Computed values

Calculations on Ni(EtCp)2 adsorbed on bare Cu(111) (non-dissociative adsorption, θ = 0.67 nm⁻²) with r2SCAN+rVV10 (remark: at best metastable, as a reacted form is lower in r2SCAN+rVV10) yield a shortest C-Cu bond length between adsorbate and surface of 2.42 Å, a largest Δr(Ni–C) upon adsorption of -0.028 Å and a largest-magnitude change in C-C bond length on adsorption (signed) of 0.015 Å.